First-principles data

crystal, symmetry, case, method, remark, result
the reaction CCHCHCHCC* → CCHCCHCC* + H* on Ru(10-15), -, -, harmonic transition-state theory on optB88-vdW//rev-vdW-DF2, "the same calculation in rev-vdW-DF2 missed its lab check on barriers; the barrier may be far too high, as the path may not begin at the reactant's lowest pose", "base-10 logarithm of the forward reaction rate constant in s⁻¹ at 200 °C -2.7; base-10 logarithm of the forward reaction rate constant in s⁻¹ at 300 °C 0.1; base-10 logarithm of the forward reaction rate constant in s⁻¹ at 400 °C 2.1; log10 of the reverse rate constant in s⁻¹ at 300 °C, per site at unit coverages 4.0"
amorphous indium gallium zinc oxide with an atomic ratio of In:Ga:Zn = 10:1:1, -, "In atom (bonded to 6 O; 3.74 Å from the defect) at interstitial H (charge -1; as a hydroxyl; nearest metals Zn at 2.3 Å, Ga at 2.4 Å, In at 2.6 Å, In at 2.6 Å and In at 2.9 Å)", LAK on r²SCAN geometries, "such values missed their lab check, which had only other elements; a learned potential made the glass; it may ionize in a larger cell; metals trap two of the electrons, and in HSE06 such forms are almost never as stable as charge +1; includes a lasting rearrangement of the glass; the sign means little, as η is near 1", ¹¹⁵In C_Q 119 MHz
clean silicon (001) 2×1 surface under an equibiaxial in-plane strain of +3.0%, -, "reaction PH3(g) → PH2* + H* (dissociative adsorption) at the two atoms of one dimer (bare Si and bare Si), periodic surface cell, 2.51 nm²", r²SCAN+rVV10, -, d(P–Si) at the TS (bond formed) 2.28 Å; d(H–Si) at the TS (bond formed) 2.07 Å; TS bond length of the P–H bond that is cleaved 1.56 Å; lower-bound estimate of the transition structure's imaginary frequency 906 1/cm
amorphous indium gallium zinc oxide with an atomic ratio of In:Ga:Zn = 3:1:1, -, "O atom (bonded to 3 In and 1 Ga; 3.04 Å from the defect) at interstitial H (charge +1; as a hydroxyl; nearest metals In at 2.6 Å, In at 2.6 Å, In at 2.8 Å, In at 2.9 Å and In at 3.1 Å)", HSE06 on r²SCAN geometries, such values missed their lab check; a learned potential made the glass, C_Q(¹⁷O) 2.90 MHz
gaseous AlCl2Br, -, name: bromodichloroaluminium, r²SCAN-D4//ωB97X-D3(BJ), this method's mean absolute error is over its lab check's limit, vertical ionization energy 10.73 eV
aqueous cleavage of the Si-Si bond of SiH3-SiH3 (a cluster model of silicon) by F⁻, -, "with 3 extra explicit water molecules and 1 M etchant, via an associative route", LC-ωPBE-D3(BJ)/SMD//B3LYP-D4, this method missed its lab check, "relative Gibbs energy of the post-reaction complex (25 °C, separated reactants as zero) -26.0 kJ mol⁻¹"
a free-standing (101) film of 8 cation layers cut from polar orthorhombic (Pca21) HfO2, -, "polar axis c, at -1.5% biaxial strain, bare, faces named by its polarization as cut", PBEsol on r²SCAN+rVV10 geometries, "not checked against measurements; the film left that phase as it relaxed, and what it became depends on the search", "slab excess energy over the equally strained bulk, divided by the combined area of both faces 1.920 J m-2; energy with respect to strain-free monoclinic bulk (P21/c) 608.7 meV per cation; vacuum level of the positively polarized surface relative to the negatively polarized surface 0.00 eV"
gas-phase dissociative ionization e⁻ + AcOMe → CH3OC(O)CH2 + H⁺ + 2 e⁻, -, parent molecule: methyl acetate, CCSD(T)//ωB97X-D3(BJ), -, thermodynamic threshold (T = 0 K) 17.80 eV
Mo(110) (clean surface), -, "reaction [C4H9O3P]H* + Ru(EtCp)2 → [C4H9O3P]Ru(EtCp)* + EtCpH (Ru(EtCp)2 = bis(ethylcyclopentadienyl)ruthenium) at a full inhibitor layer of butylphosphonic acid (bound by BuPO3H2 → PC4H10O3* + ½ H2; 5.9 per nm²), less one molecule per cell,, simulation cell cross-section 1.54 nm²", rev-vdW-DF2//r²SCAN+rVV10, "not checked against measurements; from a constrained structure, not a true saddle; the reference layer relaxed to a lower form", ΔE‡ relative to the separated reactants 6.43 eV; reaction barrier from the adsorbed state 6.99 eV
an O vacancy in amorphous In-Ga-Zn oxide (In:Ga:Zn = 2:1:3), -, 162-atom sample no. 1, HSE06 (relaxed in HSE06) + transition-state theory with r²SCAN prefactors, a learned potential made the glass; not checked against measurements; corrected for the glass's own relaxation, log₁₀(D / cm² s⁻¹) in charge state +2 at 100 °C -25.7; log₁₀(D / cm² s⁻¹) in charge state +2 at 200 °C -20.6; log₁₀(D / cm² s⁻¹) in charge state +2 at 300 °C -17.3; log₁₀(D / cm² s⁻¹) in charge state +2 at 400 °C -15.0
tetragonal Ti2CN, I41/amd, "silver at an interstitial site (Ag(i)), ordered alloy", RPBE on r²SCAN geometries, not checked against measurements; it pushes an atom of C off its site, impurity formation energy of Ag with μ_Ag = E_bulk(Ag) 10.16 eV
zinc-blende GeSi, F-43m, K on Ge's site, DFT-HSE06, this charge state isn't settled, "shortest K–Si bond length, q = -2 2.77 Å; K off-site displacement, q = -2 1.36 Å"